Simulation summary

Formula  Space group  Case  Theory  Mean initial-state estimate of the Te 3d5/2 binding energy [eV]  Range of the initial-state estimates of Te 3d5/2 over the sites [eV]
AuGeTe  Pmn2_1  element: Te  r2SCAN, initial state alone  572.29  0.00